First-principles data

gaseous SiFBrI, name: bromofluoroiodosilyl radical; ωB97X-D3(BJ); distance between Si and F 1.597 Å; distance between Si and Br 2.204 Å; distance between Si and I 2.413 Å; θ_Br-Si-F 107 °; θ_Br-Si-I 111 °; θ_F-Si-I 108 °
thermal ALD of CuAl2 on Al-terminated θ-CuAl2(001) from Cu(dmap)2, then Al(CH3)3, doses: 10 Pa for 2 s then 100 Pa for 10 s, with 5 s purges, dmap: 1-dimethylamino-2-propoxide; a mean-field microkinetic model on r²SCAN+rVV10//rev-vdW-DF2 (worse than guessing on published processes) (remark: this model missed its lab check; the precursor already loosens a ligand as it lands; the model has no sink for the precursor's carbon, so any that stays limits growth; saturation is unsure, as dense layers rebuild the surface; no growth of CuAl2, with solid Al2O3 favoured; that may be false, as this functional puts deposition too far uphill); net Al GPC at 100 °C 0.00 atoms/nm²; net Cu GPC at 100 °C 0.00 atoms/nm²
hydrogen-covered 4H-SiC(11-20), neutral B atom on Si's site, 1.07 nm² cell; RPBE//r²SCAN+rVV10 (remark: r2SCAN+rVV10 missed its lab check; includes a rearrangement of the surface; may include the trapping of the dopant's carrier); segregation energy from the fifth atomic layer to the second atomic layer (negative if favourable) 0.05 eV
atomic Cl adsorbed on Co(0001); optB88-vdW//rev-vdW-DF2 (remark: the same calculation in rev-vdW-DF2 missed its lab check); chemisorption or physisorption energy (negative if bound) -3.73 eV; E_form using HCl gas and H2 gas as references -1.53 eV
initially bare TiN(100), after adsorbing 22.4 O per nm², reaction H2O(g) → O(surface) + H2(g), 0.71 nm² cell; rev-vdW-DF2//r²SCAN+rVV10 (remark: not checked against measurements; a rebuilt layer, which a real surface needn't reach; the slab may be too thin); average ΔE of reaction over the coverage range from zero to the present coverage -0.45 eV
AlN (space group P63mc), slip by 1/3[2-1-10] on (0001), in the shuffle set; DFT (r2SCAN) (remark: not checked against measurements); unstable SFE with both in-plane and out-of-plane relaxation 2752 mJ/m²; normalised shear displacement at the peak of the γ-line, relaxed laterally and along the normal 0.5
anatase (TiO2), Mg_Ti-H_i, charge -1; DFT (r2SCAN) (remark: such values missed their lab check); initial-state chemical shift of the oxygen 1s binding energy for one atom 3.3 Å from the centre of the defect, referenced to the perfect lattice -0.47 eV; initial-state chemical shift of the oxygen 1s binding energy for one atom 4.2 Å from the centre of the defect, referenced to the perfect lattice -0.03 eV
CH2CH(C)O* on Mo(111); rev-vdW-DF2; minimum bond length from adsorbed-species carbon to surface molybdenum 2.14 Å; minimum bond length from adsorbed-species oxygen to surface molybdenum 2.10 Å; largest C-C bond length inside the adsorbate 1.54 Å; largest C-H bond length inside the adsorbate 1.12 Å; adsorbate C–O bond length 1.49 Å
fcc Cu bicrystal with substitutional Bi at its Σ5 (210)[001] symmetric tilt boundary, one Bi atom per 0.14 nm² of boundary, pulled along its normal at 0 K with the lateral lattice held, 30-site bicrystal 3.6 Å across at its narrowest with boundaries 12 Å apart; DFT (r2SCAN) (remark: not checked against measurements; usually a few % past an instability); theoretical tensile strength (peak normal stress) 10.6 GPa
anatase TiO2 supercell of 8 formula units with 2 In and 1 Mo substituting for Ti, lowest arrangement found, stress-free, space group P1, the ideal anatase cell's axes a ≤ b; DFT-PBEsol (remark: not checked against measurements; the cell is polar, so this may be a frozen ferroelectric's response; includes local shifts around the defects); formal-charge ionic polarization 5.0 μC/cm2
the reaction CH3CO* → CH3C* + O* on Al/Rh-terminated RhAl(110); harmonic transition-state theory on optB88-vdW//rev-vdW-DF2 (remark: the same calculation in rev-vdW-DF2 missed its lab check on barriers); log10 k_fwd (s⁻¹) at 200 °C 0.6; log10 k_fwd (s⁻¹) at 300 °C 2.6; log10 k_fwd (s⁻¹) at 400 °C 4.0; base-10 logarithm of the per-site reverse rate constant in s⁻¹ at 300 °C and unit coverages 2.3
dissociation step *CCCCC → *CCCC + *C on the (0001) facet of Ru; rev-vdW-DF2 (remark: this method missed its lab check); transition-state energy relative to the adsorbed reactant 1.04 eV
an O vacancy in amorphous In-Ga-Zn oxide (In:Ga:Zn = 1:3:2), 168-atom sample no. 4, Fermi level at the conduction band minimum, against ½O2; HSE06 (relaxed in HSE06) (remark: a learned potential made the glass; not checked against measurements; corrected for the glass's own relaxation); E_f at the most stable site (q = +2) 2.59 eV; E_f at the most stable site (q = 0) 2.26 eV
the gas-phase ion-pair formation e⁻ + TeH(SH) → TeH⁺ + SH⁻ + e⁻; CCSD(T)//ωB97X-D3(BJ) (remark: not checked against measurements); thermochemical reaction threshold ΔE(0 K) 8.82 eV
low-density amorphous InGaZnO4 (5.24 g/cm³), O atom (neighbours Zn at 1.94 Å (which has 4 O), Ga at 1.95 Å (5 O), Zn at 2.04 Å (4 O), In at 2.17 Å (5 O)), defect-free, quenched sample 2, 1 eV broadening, energy scale calibrated to ZnO's measured peak; r²SCAN with a full core hole (remark: not checked against measurements; a learned potential made the glass); maximum cross-section σ_max of the 1st of 2 O K-edge absorption peaks 0.97 Mb; O K-edge absorption cross section at the 2nd of 2 peaks 1.02 Mb
amorphous In-Zn mixed oxide with a molar In-to-Zn ratio of 5:1, In atom (bonded to 5 O; 3.15 Å from the defect) at an O vacancy holding one H (charge -1; as H on metal; the missing O was bonded to 3 In; nearest metals In at 1.9 Å, In at 2.0 Å, In at 2.4 Å, In at 2.7 Å and Zn at 4.0 Å); LAK on r²SCAN geometries (remark: such values missed their lab check, which had only other elements; a learned potential made the glass; the structure isn't a minimum in HSE06; it may ionize in a larger cell; metals trap two of the electrons, and in HSE06 such forms are almost never as stable as charge +1); ¹¹⁵In NMR quadrupolar coupling parameter C_Q 309 MHz
amorphous In-Ga-Zn oxide (In:Ga:Zn = 1:1:2), 90 O atoms, defect-free, quenched sample 1; DFT (r2SCAN) (remark: not checked against measurements; a learned potential made the glass); initial-state O 1s BE shift vs. the overall O mean, averaged over the 7 atoms with 2 In and 2 Zn nearest neighbors 0.07 eV; initial-state O 1s BE shift vs. the overall O mean, averaged over the 4 atoms with 1 In and 2 Ga nearest neighbors 0.00 eV; mean deviation of the initial-state 1s binding energy from the all-oxygen average for the 4 oxygen atoms bonded to 1 In, 2 Ga and 1 Zn 0.40 eV; mean deviation of the initial-state 1s binding energy from the all-oxygen average for the 14 oxygen atoms bonded to 1 In, 1 Ga and 1 Zn -0.20 eV; mean deviation of the initial-state 1s binding energy from the all-oxygen average for the 10 oxygen atoms bonded to 1 In, 1 Ga and 2 Zn 0.32 eV; initial-state O 1s BE shift vs. the overall O mean, averaged over the 11 atoms with 1 In and 3 Zn nearest neighbors 0.02 eV
clean Si(001)-(2×1) under +1.5% biaxial strain, reaction PH3(g) → PH2* + H* (dissociative adsorption) at the two atoms of one dimer (bare Si and bare Si), 2.44 nm² cell; r²SCAN+rVV10; d(P–Si) at the TS (bond formed) 2.28 Å; d(H–Si) at the TS (bond formed) 2.05 Å; d(P–H) at the TS (bond cleaved) 1.57 Å; lower bound on the size of the imaginary frequency along the reaction coordinate at the TS 917 cm^-1
clean Si(001)-2×1, with its top layer of Sb, reaction Si (adatom) + Sb (top layer) → Si (top layer) + Sb (adatom) (an adatom's exchange into the top layer), 2.36 nm² cell; transition-state theory on rev-vdW-DF2//r²SCAN+rVV10 (remark: not checked against measurements); decadic logarithm of the kinetic constant for passing over the barrier, k in s⁻¹, at 400 °C 8.0; decadic logarithm of the kinetic constant for passing over the barrier, k in s⁻¹, at 600 °C 9.0; decadic logarithm of the kinetic constant for passing over the barrier, k in s⁻¹, at 800 °C 9.7; decadic logarithm of the kinetic constant for passing over the barrier, k in s⁻¹, at 1000 °C 10.1
cobalt-doped tetragonal HfO2 (space group P42/nmc) with Co on 9.38% of its cation sites and compensating vacancies on 4.69% of its O sites, stress-free, one quasi-random Hf29Co3O61 cell; r²SCAN+rVV10 (remark: the tetragonal cell is distorted, and is tetragonal only on average); mean Co charge state from Bader partitioning, positive for electron loss 1.36 e; mean Hf charge state from Bader partitioning, positive for electron loss 2.73 e; mean O charge state from Bader partitioning, positive for electron loss -1.36 e
amorphous Ga-Zn oxide (Ga:Zn = 1:2), H atom (neighbours Zn at 1.66 Å (which has 3 O), Zn at 1.68 Å (4 O); nearest O at 2.66 and 2.73 Å) at an O vacancy holding two H (charge 0; as two H on metals; the missing O was bonded to 2 Ga and 1 Zn; nearest metals Ga at 1.8 Å, Zn at 2.0 Å, Zn at 2.5 Å, Zn at 2.6 Å and Zn at 3.5 Å); HSE06 on r²SCAN geometries (remark: such values missed their lab check, which had only other elements; a learned potential made the glass; includes a lasting rearrangement of the glass); ²H quadrupole coupling C_Q (eQV_zz/h) 0.057 MHz; EFG tensor asymmetry 0.65
gaseous ZnEt(tBu), name: (tert-butyl)(ethyl)zinc; PBE0-D3(BJ)//ωB97X-D3(BJ) (remark: not checked against measurements; the ion is at best metastable); adiabatic electron affinity EA_ad -0.27 eV; E(neutral) − E(anion) at the anion's equilibrium geometry 0.36 eV
amorphous SiOCN (hydrogen content 11 at.%, cell composition Si40O40N18C10H14), one Ne atom, at one cell's lowest site, centred 2.57 Å from the nearest atom of the undisturbed glass, closest contact Ne to H 2.57 Å; r²SCAN on r²SCAN+rVV10 geometries (remark: not checked against measurements; the glass is a bond-switching model); E(host + dissolved gas) − E(host) − E(free gas) -0.06 eV
4H-SiC (space group P63mc), B on C's site next to interstitial C, 4H polytype, charge 0, spin 1/2, on the quasi-cubic site of C, about Cs symmetry, nucleus: Si with 4 C at 1.91 to 1.94 Å, 2.49 Å from the atom with the most spin; DD-PBE0 on HSE06 geometries (remark: this charge is never the stable one); Voronoi spin population of the atom 0.034 electrons